Q: What does PET-MAD-S 1.6 (machine-learned potential) give for Sn2CdSe2Te in P3m1, trigonal?
A: The lowest q = 0 optical phonon frequency ν_opt (minus sign if imaginary) is 43.43 1/cm.